Tl3Ca2USe6 (C2/m, no. 12)
functional: r2SCAN+rVV10
average atomic basin volume of thallium from Bader analysis: 30.7 Å³
average atomic basin volume of calcium from Bader analysis: 14.0 Å³
average atomic basin volume of uranium from Bader analysis: 19.7 Å³
average atomic basin volume of selenium from Bader analysis: 34.4 Å³

Cs2SnSb2 (Ibam, no. 72)
functional: r2SCAN+rVV10
average atomic basin volume of cesium from Bader analysis: 44.3 Å³
average atomic basin volume of tin from Bader analysis: 27.2 Å³
average atomic basin volume of antimony from Bader analysis: 56.4 Å³

TlTbP2Se6 (P21, no. 4)
functional: r2SCAN+rVV10
average atomic basin volume of thallium from Bader analysis: 29.6 Å³
average atomic basin volume of terbium from Bader analysis: 17.2 Å³
average atomic basin volume of phosphorus from Bader analysis: 14.7 Å³
average atomic basin volume of selenium from Bader analysis: 30.5 Å³

cobalt ultraphosphate (P21/c, no. 14)
functional: r2SCAN+U
average atomic basin volume of cobalt from Bader analysis: 9.1 Å³
average atomic basin volume of phosphorus from Bader analysis: 2.9 Å³
average atomic basin volume of oxygen from Bader analysis: 16.4 Å³

MnAu6Ga2 (C2/c)
functional: r2SCAN
average atomic basin volume of manganese from Bader analysis: 11.4 Å³
average atomic basin volume of gold from Bader analysis: 20.2 Å³
average atomic basin volume of gallium from Bader analysis: 12.7 Å³

TlCuSbBr6 (C2, no. 5)
functional: r2SCAN+U+rVV10
average atomic basin volume of thallium from Bader analysis: 32.0 Å³
average atomic basin volume of copper from Bader analysis: 12.4 Å³
average atomic basin volume of antimony from Bader analysis: 20.7 Å³
average atomic basin volume of bromine from Bader analysis: 37.4 Å³

Ca5Rh (Pnma, no. 62)
functional: r2SCAN
average atomic basin volume of calcium from Bader analysis: 28.1 Å³
average atomic basin volume of rhodium from Bader analysis: 65.7 Å³

RbAg4Cl7 (Immm)
functional: r2SCAN+rVV10
average atomic basin volume of rubidium from Bader analysis: 28.9 Å³
average atomic basin volume of silver from Bader analysis: 16.9 Å³
average atomic basin volume of chlorine from Bader analysis: 26.9 Å³

hexagonal perovskite Ba3DyRu2O9
functional: r2SCAN
average atomic basin volume of barium from Bader analysis: 22.8 Å³
average atomic basin volume of dysprosium from Bader analysis: 12.7 Å³
average atomic basin volume of ruthenium from Bader analysis: 9.9 Å³
average atomic basin volume of oxygen from Bader analysis: 13.1 Å³

C36H20F4N10O8 (P-1, no. 2)
functional: r2SCAN+rVV10
average atomic basin volume of carbon from Bader analysis: 9.7 Å³
average atomic basin volume of hydrogen from Bader analysis: 5.2 Å³
average atomic basin volume of oxygen from Bader analysis: 16.2 Å³
average atomic basin volume of nitrogen from Bader analysis: 13.3 Å³
average atomic basin volume of fluorine from Bader analysis: 15.5 Å³

TiMn2Co5 (I4/mmm, no. 139)
functional: r2SCAN
average atomic basin volume of titanium from Bader analysis: 9.1 Å³
average atomic basin volume of manganese from Bader analysis: 11.2 Å³
average atomic basin volume of cobalt from Bader analysis: 12.9 Å³

Na2MnSi2O6 (Pnnm)
functional: r2SCAN+U
average atomic basin volume of sodium from Bader analysis: 8.0 Å³
average atomic basin volume of manganese from Bader analysis: 10.7 Å³
average atomic basin volume of silicon from Bader analysis: 2.8 Å³
average atomic basin volume of oxygen from Bader analysis: 16.3 Å³

Co5(P2O7)4 (P-1, no. 2)
functional: r2SCAN+U
average atomic basin volume of cobalt from Bader analysis: 9.1 Å³
average atomic basin volume of phosphorus from Bader analysis: 2.9 Å³
average atomic basin volume of oxygen from Bader analysis: 16.3 Å³

Zr5Ni2Ir (I4/mcm, no. 140)
functional: r2SCAN
average atomic basin volume of zirconium from Bader analysis: 16.0 Å³
average atomic basin volume of nickel from Bader analysis: 19.3 Å³
average atomic basin volume of iridium from Bader analysis: 30.5 Å³

CsHg2S2Br (Pmmn)
functional: r2SCAN+rVV10
average atomic basin volume of cesium from Bader analysis: 37.3 Å³
average atomic basin volume of mercury from Bader analysis: 25.5 Å³
average atomic basin volume of sulfur from Bader analysis: 27.4 Å³
average atomic basin volume of bromine from Bader analysis: 41.2 Å³

Ba2Ag4AuZn3 (P-4m2)
functional: r2SCAN
average atomic basin volume of barium from Bader analysis: 27.0 Å³
average atomic basin volume of silver from Bader analysis: 24.5 Å³
average atomic basin volume of gold from Bader analysis: 26.6 Å³
average atomic basin volume of zinc from Bader analysis: 19.1 Å³